With GGA-PBEsol, we obtain for ordered In0.5Ga0.5S0.25Se0.75 (P3m1) a hole mass (harmonic mean over directions) of 0.146 m_e.
With PW91, we obtain for Co3Pd2Ni2 (R3m) a net magnetic moment of 1.03 μB per atom.
Calculations on InAlNSb (P3m1) (+1% uniaxial strain along [0001]) with GGA-PBE yield a lattice constant a of 3.929 Å, a lattice constant c of 6.675 Å, a density of 5.165 g/cm³, a mean distance to the nearest neighbour of 2.178 Å, a shortest distance from N to its first shell of neighbours of 1.876 Å and a longest distance from N to its first shell of neighbours of 1.876 Å.
Calculations on Na2GeO2 (P212121) with GGA-PBEsol yield a density of 3.389 g/cm³, a mean distance to the nearest neighbour of 2.033 Å, a lattice constant a of 4.982 Å, a lattice constant b of 6.367 Å, a lattice constant c of 9.303 Å and a mean distance from the Ge site to its 3 nearest neighbours of 1.874 Å.
With r²SCAN, we obtain for HfZrS4 (Cmmm) a volume of 22.9 Å³ per atom.
Calculations on half-Heusler yttrium platinum bismuth (-0.8% uniaxial strain along [001]) with GGA-PBEsol yield a lowest optical phonon at the zone centre (negative if imaginary) of 116.7 cm⁻¹.
Calculations on ordered In0.75Ga0.25Sb0.25As0.75 (Pmm2) with r²SCAN yield a density of 5.514 g/cm³, a mean distance to the nearest neighbour of 2.618 Å, a lattice constant a of 4.310 Å, a lattice constant b of 4.335 Å, a lattice constant c of 12.26 Å and a mean distance from the Sb site to its 4 nearest neighbours of 2.718 Å.
With GGA-PBEsol, we obtain for ordered In0.2Ga0.2Al0.6P (Imm2) (-1.2% biaxial strain in the (010) plane) a longest distance from In to its first shell of neighbours of 2.500 Å and a strain normal to the (010) plane of 0.824 %.
Calculations on AgCu2Sn (R-3m) with LAK (remark: doubtful: it includes the strain energy of another functional's geometry) yield a formation energy of 0.22 eV per atom.
Calculations on GeSi9 (R3m) (-1.5% biaxial strain in the (0001) plane) with PET-OMAD-S (machine-learned potential) yield a volume of 19.8 Å³ per atom.
With r²SCAN, we obtain for Mn2FeNi (P4/mmm) a net magnetic moment of 2.39 μB per atom.
With GFN1-xTB (tight binding), we obtain for ordered Sn0.25Si0.25Ge0.5 (R3m) (-0.8% uniaxial strain along [0001]) an energy relative to the unstrained cell of 0.451 meV/atom and a uniaxial stress, positive in tension of -0.766 GPa.
Calculations on Mg3ZnO4 (Pm-3m) (-1.6% biaxial strain in the (001) plane) with HSE06@PBE yield a computed smallest direct gap of 4.991 eV.
Calculations on Sc2FeBiO6 (R3) with GGA-PBEsol yield a net magnetic moment of 0.50 μB per atom.
With GGA-PBE, we obtain for Ta2Zr2C3Si (R3m) a volume of 13.6 Å³ per atom.
With GGA-PBE, we obtain for PbRu2SnO6 (P4/mmm) a formation energy of -0.86 eV per atom.
Calculations on LaScAl2O6 (P4/mmm) with GGA-PBE yield a hole mass (harmonic mean over directions) of 0.851 m_e.
With PET-OMat-S (machine-learned potential), we obtain for InSc2N3 (Immm) (on the lattice of YSc2N3) a bulk modulus of 146 GPa.
Calculations on LiIrAu (Imma) with PET-OMat-S (machine-learned potential) yield a formation energy of -0.08 eV per atom.
With GGA-PBEsol, we obtain for InGaTe3 (P63/mmc) a volume of 31.5 Å³ per atom.
With PBE+U, we obtain for GdAl3B3 (P63/mmc) a formation energy of 0.06 eV per atom.
With r²SCAN, we obtain for GaB2N2P (P3m1) (remark: without LO-TO splitting) a highest zone-center phonon frequency of 989 cm⁻¹.
Calculations on CuGaAsCl (I212121) (-2.4% biaxial strain in the (100) plane) with GGA-PBE yield a mean electron effective mass of 0.09 electron masses.
Calculations on YSc4GaN6 (C2) with GGA-PBE yield a mean distance from the Ga site to its 6 nearest neighbours of 2.278 Å.